Computed values

According to one-shot HSE06 on r2SCAN+rVV10 orbitals and geometries, a freestanding HfO2 membrane with (001) faces and 6 cation layers, derived from the polar oIII polymorph (Pca2_1) (polar c axis, 1×2 cell, 2 OH⁻ on the P+ face and 2 H⁺ on the P− face, 2 Lu_Hf + 1 V_O per 52 Å² cell, Lu in the outermost cation layer of the P+ face) (remark: the same calculation in r2SCAN+rVV10 missed its lab check; includes a lasting rearrangement of the host) has a segregation energy from the film's middle (negative if favorable) of 0.112 eV per Lu.